At the HSE06 level, BaPdS2 (space group Cmcm) shows a theoretical direct band gap of 1.19 eV.

According to HSE06, AgKTe (space group P4/nmm) has a theoretical direct band gap of 1.67 eV.

According to HSE06, Sr2SnB6S12 (space group R-3) has a theoretical direct band gap of 2.70 eV and a theoretical Eg^SOC of 2.37 eV.

At the r²SCAN level, CaZnNCl (space group P63mc) shows a theoretical direct band gap of 2.13 eV.